Simulation summary

compound & symmetry & case & theory & result \\
\hline
SrMgZnGa2 & I-4m2 & at 1 GPa & r²SCAN+D3(BJ) & DOS within ~0.2 eV of EF 0.383 states/eV per atom \\
MgCaBa & I4mm & (110)-plane biaxial strain: -1% & LDA & DOS within ~0.2 eV of EF 1.069 states/eV per atom; average Fermi velocity 3.234 10⁵ m/s; strain energy per atom 1.080 meV/atom; average in-plane stress (tensile positive) -0.474 GPa \\